Calculated properties

[r2SCAN+rVV10] amorphous SiO₂ with a surface OH concentration of 4.1 per nm², reaction O-H* + O-VO(OiPr)2* → (O)2VO(OiPr)* + iPrOH (later ligand exchange; following O-H* + VO(OiPr)3 → O-VO(OiPr)2* + iPrOH; the grafted V is bonded to one O of the surface), 1.45 nm² surface cell (remark: one patch of a glass that a learned potential made): Bader charge of the reacting V atom at the transition state = 2.29 e
[r2SCAN] hexagonal La₂O₃, substitutional K on the La site: Bader charge of the K atom (defect charge 0) = 0.80 e, Bader charge of the K atom (defect charge -2) = 0.80 e
[ωB97M-V/C-PCM//B3LYP-D4] SiF₃-Si(GeH₃)₃/H2O etch reaction (SiGe cluster model, Si-Si bond breaking, aqueous), extra explicit H2O: 3, medium: pure water, mechanism: associative (remark: this method missed its lab check; in ωB97M-V/SMD it lies below a neighboring minimum, so is no barrier from that side): Gibbs energy of the third transition state relative to the separated reactants (2 H transfers, 25 °C) = 77.8 kJ/mol
[HSE06] rhombohedral TiBaO₃ [#160], substitutional Zn on the Ba site (remark: the carriers may be the host's own; a charge may not be stable; the host's gap is unsure): transition level above valence band (+4/+3) = 0.38 eV, transition level below conduction band (+4/+3) = 3.78 eV, transition level above valence band (+3/+2) = 0.66 eV, transition level below conduction band (+3/+2) = 3.50 eV, transition level above valence band (+2/0) = 0.99 eV, transition level below conduction band (+2/0) = 3.17 eV
[HSE06] 4H-SiC, interstitial F complexed with substitutional Cl on the C site, 4H polytype, charge +1, spin 1/2, on the hexagonal site of C, about C1 symmetry, nucleus: Si with 4 C at 1.87 to 1.91 Å, 3.13 Å from the atom with the most spin (remark: the isotropic part lacks core polarization): isotropic ²⁹Si hyperfine coupling a = -28.8 MHz, axial ²⁹Si hyperfine coupling b (A∥ = a + 2b) = -1.97 MHz
[TASK on r2SCAN geometries] Mg-doped GaAlAs₂ (P-4m2, 6.25% of Al sites substituted, 6.8×10²⁰ cm⁻³), ordered alloy, periodic dopants in charge state q = 0, undoped lattice parameters from r2SCAN, w/o SOC (remark: not checked against measurements): number of free holes per dopant = 1
[PBE0-D3(BJ)/SMD//B3LYP-D4] GeH(OH)₂-GeH₃ + ClO⁻ reaction (aqueous Ge-Ge oxidation, cluster model of Ge), explicit solvation by 3 extra waters, 1 molar etchant, oxidation in more than one elementary step (remark: this method missed its lab check; the change with temperature is unreliable; only the oxidant's O transfer was searched, and its Cl transfer may be much faster; ωB97M-V's barriers for Ge and SiGe are far above those from measured etch rates): log10 of the Eyring rate per bond in s⁻¹ (80 °C, 1 mol/L of etchant) = 0.4
[HSE06 at r2SCAN's lattice] zinc-blende BAs, interstitial H complexed with substitutional Si on the As site, Cs geometry, charge q = 0: bond length H-B (at the defect, 64-site cell, one k-point) = 1.215 Å, bond length Si-H (at the defect, 64-site cell, one k-point) = 1.585 Å
[LDA] perovskite BaTiO3 with 6 La for Ba and 6 Al for Ti in 8 formula units, one quasi-random cell, stress-free, space group Ama2, pseudocubic axes a ≤ b ≤ c (remark: the same calculation in PBEsol on the r2SCAN+rVV10 structure missed its lab check): optical permittivity along a = 5.14, optical permittivity along b = 5.10, optical permittivity along c = 5.10
[HSE06 ΔSCF on r2SCAN geometries] amorphous multicomponent oxide with In, Ga and Zn cations in a mole ratio of 3:2:1, undefected host, quenched structure no. 4 (remark: such values missed their lab check; a learned potential made the glass): change in the mean binding-energy difference O 1s less In 3d (relative to crystalline In2O3) = 0.09 eV, change in the mean binding-energy difference O 1s less Ga 2p (relative to crystalline β-Ga2O3) = -0.41 eV, change in the mean binding-energy difference O 1s less Zn 2p (relative to crystalline ZnO) = -0.34 eV
[RPBE on rescaled r2SCAN geometries] Al₃Os₂ [#139], freestanding 1.32 nm thick membrane with (110) surface orientation, made, at 300 K, for charge transport in the [11̄1̄] direction in a slab of 6 atomic planes (remark: not checked against measurements): ballistic conductance per width (Fermi level shifted by -0.2 eV) = 8.01 G₀/nm, ballistic conductance per width (Fermi level shifted by -0.1 eV) = 8.29 G₀/nm, ballistic conductance per width (Fermi level shifted by +0.1 eV) = 5.56 G₀/nm, ballistic conductance per width (Fermi level shifted by +0.2 eV) = 5.21 G₀/nm
[r2SCAN] amorphous In-Ga-Zn oxide (In:Ga:Zn = 2:1:3), O atom (bonded to 1 In, 1 Ga and 2 Zn; 3.67 Å from the defect) at interstitial H (charge -1; as a hydroxyl; nearest metals Zn at 2.3 Å, In at 2.5 Å, Zn at 2.6 Å, In at 2.8 Å and In at 2.8 Å) (remark: not checked against measurements; a learned potential made the glass; it may ionize in a larger cell; metals trap two of the electrons, and in HSE06 such forms are almost never as stable as charge +1; without the cell's charged background, about 0.2 eV higher per unit of positive charge; with the core hole its sign may differ): initial-state O 1s binding-energy shift (relative to its element's mean in the defect-free film) = 0.22 eV, initial-state O 1s binding-energy shift (relative to the same atom without the defect) = 0.01 eV
[HSE06 ΔSCF] a-SiO₂-coated a-InGaZnO₄ (model structure 2), added Sn atom (bonded to 5 O at 1.98 to 2.28 Å and 1 F at 2.10 Å; 4.1 Å into the amorphous InGaZnO4 from the interface) at Sn on Ga's site with added F (charge 0; 5.0 Å into the amorphous InGaZnO4 from the interface) in a stack (remark: atoms' shifts narrowly missed their lab check; one small model of the interface): core-level Sn 3d5/2 binding energy (from the valence band maximum of amorphous InGaZnO4, calibrated to one measured line) = 484.67 eV
[r2SCAN on r2SCAN+rVV10 geometries] aminated (001)-oriented monoclinic HfO₂ with surface densities of 3.8 nm⁻² for bridging NH₂ and 3.8 nm⁻² for bridging OH, O atom (in HO2; bonded to O, and to Hf of the surface) of reacted O3 (split into HO2 (with H from the slab, on Hf) and H2NO (with NH2 from the slab, with no bond to the surface)), coverage = 0.95/nm2 (remark: the surface is metastable, as it has a lower form; other products may be lower): Bader charge of O (ground state) = -0.48 e, Bader charge of O (with the core hole, counting its charge) = -0.30 e, adsorbate's gain of Bader electrons with the core hole (which overstates the charge transfer) = 0.36
[HISS] diamond cubic Si [Fd-3m], Zn on Si's site next to interstitial C, net spin 0 μB at charge 0 and 1 μB at charge -1, in a metastable form at charge 0 (remark: the same atoms are lower as another defect; such values missed their lab check): relaxation energy (charge 0, from the geometry of charge -1) = 0.08 eV, Huang Rhys factor (charge 0, from the geometry of charge -1) = 2.4, effective phonon energy (charge 0, along the 0/-1 configuration coordinate) = 32 meV, relaxation energy (charge -1, from the geometry of charge 0) = 0.08 eV, Huang Rhys factor (charge -1, from the geometry of charge 0) = 2.5, effective phonon energy (charge -1, along the 0/-1 configuration coordinate) = 31 meV
[HISS] O interstitial near the amorphous Al₂O₃/amorphous In₃GaZn₂O₈ interface, site 1.4 Å deep on the a-Al₂O₃ side of interface 2, coordination 1 Al + 2 O for q = +2, 3 Al + 1 In for q = -2 (remark: one site in one model; a metastable level in HSE06; includes a wider rearrangement of the stack; the same calculation in HSE06 missed its lab check): transition level above valence band of amorphous In3GaZn2O8 (-1/-2) = 1.75 eV
[RPBE//rev-vdW-DF2] reaction AlH2(iPr-amd)* → AlH(iPr-amd)* + H* on Al/Cu-terminated η2-CuAl(001) (axes b < c < a), iPr-amd: N,N'-diisopropylacetamidinate: activation barrier from the adsorbed reactant = 0.91 eV, energy of the transition state relative to the gas-phase reactant = 0.42 eV
[B3LYP-D4/C-PCM] second intermediate in the aqueous cleavage of the Si-N bond of Si(OSiH3)2(NH2)-NHSiH3 (a cluster model of silicon oxynitride) by HF2⁻ with NH4⁺, 3 further explicit waters, etchant at 1 mol/L, its parts already together, associative path; at this point: adduct: Si-N distance (bond to the leaving group) = 1.797 Å
[LDA on r2SCAN+rVV10 geometries] Hf in place of Zn at the 180° domain wall on (21-30) in wurtzite ZnO, an IDB* with a kink every 2½ cells, whose step moves those kinks, charge +2, one defect per 89 Å² of wall (remark: not checked against measurements): barrier for the same area of wall without the defect = 0.524 eV
[r2SCAN] Ru [#194], pair of substitutional aluminum (replacing ruthenium) and interstitial oxygen atoms, supercell: 96 sites, separation: 1.75 Å, shared host neighbors: none, Ru neighbors of O: 3: change in the relaxation volume on pairing = -1.8 Å³, largest displacement of a host atom = 0.27 Å, Bader charge of Al = 2.17 e, shortest Al-Ru distance = 2.48 Å, displacement of Al off the lattice site = 0.35 Å, Bader charge of O = -1.19 e
[B3LYP-D4/C-PCM] the intermediate in the aqueous cleavage of the Ta-O bond of TaO(OH)2-OTaO(OH)2 (a cluster model of Ta2O5) by F⁻, 2 further explicit waters, etchant at 1 mol/L, a path on which the metal first binds the new group; at this point: with the bond whole and a new group other than water on the metal: Ta-O distance (bond to the leaving group) = 1.937 Å, Ta-F distance (new bond) = 1.979 Å, angle between the new bond and the bond to the leaving group = 152 degrees
[HSE06] alpha-Al2O3 [R-3c], C on O's site next to C on O's site, charge 0, spin 1, about C1 symmetry, nucleus: Al with 5 O at 1.86 to 2.02 Å and 1 C at 2.05 Å, 2.95 Å from the atom with the most spin (remark: the isotropic part lacks core polarization): isotropic ²⁷Al hyperfine coupling a = 93.7 MHz, axial ²⁷Al hyperfine coupling b (A∥ = a + 2b) = 6.41 MHz
[RPBE on r2SCAN geometries] substitutional palladium on an ruthenium site in a-Ru₃₇Ta₃₇N₂₆, site-averaged (remark: not checked against measurements; a learned potential made the glass; only 2 sites gave a value): substitution energy (against bulk Pd and bulk Ru) = 0.09 eV
[HSE06] MgO, migration of the Li_Mg–Vac_Mg pair, path: the lowest for long-range travel, charge -3 (remark: the pair may not be bound; not checked against measurements): migration barrier = 1.40 eV
[HSE06 on r2SCAN geometries] amorphous Ga-Zn oxide (Ga:Zn = 5:1), O atom (bonded to 3 Ga; to 2 Ga without the defect; 2.58 Å from the defect) at an O vacancy holding two H (charge 0; as two H on metals; the missing O was bonded to 3 Ga; nearest metals Ga at 1.7 Å, Ga at 1.9 Å, Ga at 2.0 Å, Ga at 3.2 Å and Zn at 3.2 Å) (remark: such values missed their lab check; a learned potential made the glass; includes a lasting rearrangement of the glass): quadrupole coupling C_Q of ¹⁷O = 5.07 MHz
[RPBE//r2SCAN+rVV10] Ge(100) slab with S surface coverage of 1.6 atoms per square nanometre, built from the bare p(2×2) surface with buckled dimers, reaction H2S(g) → S(surface) + H2(g), 1.28 nm² surface cell (remark: r2SCAN+rVV10 missed its lab check on metals; a rebuilt layer, which a real surface needn't reach): mean reaction energy (from zero up to this coverage) = -0.69 eV
[B3LYP-D4/C-PCM] first intermediate in the aqueous cleavage of the Si-Si bond of SiH2-Si on an edge of a ten-atom cage cut from silicon and capped with H, as on a (100) face (a cluster model of silicon) by HF, 3 further explicit waters, etchant at 1 mol/L, associative path; at this point: adduct: Si-Si distance (bond to the leaving group) = 2.478 Å, Si-F distance (new bond) = 1.878 Å, angle between the new bond and the bond to the leaving group = 173 degrees
[HSE06 on r2SCAN geometries] amorphous multicomponent oxide with In, Ga and Zn cations in a mole ratio of 4:1:1, In atom (bonded to 6 O at 2.10 to 2.58 Å), undefected host, quenched structure no. 6 (remark: such values missed their lab check, which had only other elements; a learned potential made the glass): quadrupole coupling C_Q of ¹¹⁵In = 272 MHz
[HISS] C interstitial near the nitrided SiO₂/4H-SiC interface on the polar (0001) and (000-1) faces, 1.2 Å into the amorphous SiO2 from interface 1, the Si face, (0001), of 4H-SiC against nitrided SiO2, bonded to 1 C + 1 H at charge +2, bonded to 1 C + 1 H + 2 Si at charge -2, Fermi level at the VBM of 4H-SiC, against graphite (remark: one site in one model; the defect moves or rebonds away from this site; not converged with the cell's size; not checked against measurements): formation energy (charge +2) = -1.58 eV
[r2SCAN] GaN, Ga vacancy defect complexed with substitutional Sc on the Ga site, defect charge of -3: Bader charge of N (one atom 1.4 Å from the defect's centre) = -1.62 e, Bader charge of N (one atom 2.1 Å from the defect's centre) = -1.60 e, Bader charge of N (mean over 2 atoms 2.7 Å from the defect's centre) = -1.68 e, Bader charge of Ga (mean over 2 atoms 2.8 Å from the defect's centre) = 1.60 e, Bader charge of N (mean over 2 atoms 3.2 Å from the defect's centre) = -1.58 e, Bader charge of Ga (mean over 2 atoms 3.5 Å from the defect's centre) = 1.61 e
[r2SCAN] Ba-doped polar orthorhombic Hf₀.₇₅Zr₀.₂₅O₂ (Pca2₁) with Ba on 6.25% of cation sites and charge-compensating vacancies on 3.12% of O sites, stress-free, one Hf₂₃Zr₇Ba₂O₆₂ SQS, homogeneous ferroelectric reversal, oxygen shifting across the cation planes via the Pbcm phase (remark: the same calculation in r2SCAN+rVV10 missed its lab check; real films switch at far lower fields): intrinsic coercive field from the path's steepest slope (forward) = 17.6 MV/cm, intrinsic coercive field from the path's steepest slope (backward) = 17.5 MV/cm
[harmonic transition-state theory on r2SCAN+rVV10//rev-vdW-DF2] the reaction Al(C2H5)2(dmap)* → Al(C2H5)(dmap)* + C2H5* on Al-terminated NiAl(100), dmap: 1-dimethylamino-2-propoxide (remark: the same calculation in rev-vdW-DF2 missed its lab check on barriers; no saddle was found on the path): log10 of the forward rate constant in s⁻¹ (200 °C) = 13.0, log10 of the forward rate constant in s⁻¹ (300 °C) = 13.1, log10 of the forward rate constant in s⁻¹ (400 °C) = 13.1, log10 of the backward rate constant in s⁻¹ (300 °C, per site at unit coverages) = 5.7, log10 of the reaction probability per collision from the gas (300 °C) = 0.0